First-principles data

Ag2 In1 Ti1 (space group P2/m) by PET-OMat-S (machine-learned potential) => formation energy from the elements 0.0 eV per atom
Cr2 Ir6 Mo1 Zn3 (space group Cmmm) by r2SCAN => formation energy from the elements -0.2 eV per atom
Ag1 Cd1 Hf1 Pd1 (space group F-43m) by HSE06 => formation energy from the elements -0.3 eV per atom
I6 Mg1 Pb2 (space group P-31m) by SCAN+rVV10 => formation energy from the elements -1.1 eV per atom
Cd4 Hg1 Se2 Te3 (space group Imm2) by HSE06 => formation energy from the elements -0.6 eV per atom
CdTe (cadmium(II) telluride) (space group P42/mnm) by LDA => formation energy from the elements -0.3 eV per atom [measured: CdTe (zincblende, F-43m): formation enthalpy = -100 kJ/mol]
As1 Ca2 Cl1 (space group P4/mmm) by WC => formation energy from the elements -1.7 eV per atom
AgCu2Ga (space group P4/mmm) by HSE06 (remark: doubtful: it relaxed to a cell whose proportions differ from the given one's by over 8%) => formation energy from the elements 0.0 eV per atom
Ag2 Ga1 Rh1 (space group P4/mmm) by r2SCAN => formation energy from the elements -0.1 eV per atom
Hf1 Pt1 S8 Ti2 (space group C2/m) by PBEsol => formation energy from the elements -1.1 eV per atom
Br1 Cl3 Cs2 I2 Sn1 (space group Fmm2) by WC (remark: doubtful: it includes the strain energy of another functional's geometry) => formation energy from the elements -1.4 eV per atom
Ag1 C1 La2 (space group R-3m) by mBEEF => formation energy from the elements -0.2 eV per atom
Cu1 Ni1 Ti4 (space group P4/mmm) by r2SCAN => formation energy from the elements -0.2 eV per atom
VNb2 (space group I4/mmm) by HSE06 => formation energy from the elements 0.1 eV per atom
C1 Hf2 N3 Zr2 (space group Pmmm) by HSE06 (remark: doubtful: it includes the strain energy of another functional's geometry) => formation energy from the elements -1.7 eV per atom
Ga2AlBAs4 (space group P3m1) by PET-OMat-S (machine-learned potential) => formation energy from the elements -0.1 eV per atom